First-principles data

* gas-phase dissociation WF5(NEtMe)⁻ → WF5 + NEtMe⁻: ωB97M-V//ωB97X-D3(BJ) (remark: not checked against measurements) dissociation energy at 0 K 5.07 eV
* gas-phase dissociation 1-C4F8⁻ → CF2CFCF2CF2 + F⁻, parent molecule: octafluoro-1-butene: ωB97M-V//ωB97X-D3(BJ) (remark: not checked against measurements) dissociation energy at 0 K 2.43 eV
* gas-phase dissociation SnMe3(acac)⁻ → SnMe2(acac)⁻ (rearranged) + CH3, acac: acetylacetonato: ωB97M-V//ωB97X-D3(BJ) (remark: not checked against measurements) dissociation energy at 0 K 0.83 eV
* reaction GeHF2Cl⁺(g) → GeF2Cl⁺(g) + H(g): ωB97M-V//ωB97X-D3(BJ) (remark: not checked against measurements) dissociation energy at 0 K 0.87 eV